## monoclinic AsSbTa [C2/m]
PET-OMAD results
MLIP-predicted thermal pressure coefficient αK_T at room temperature: 2.69 MPa/K

## tetragonal NPRuTh [P4/nmm]
PET-MAD results
MLIP-predicted thermal pressure coefficient αK_T at room temperature: 2.42 MPa/K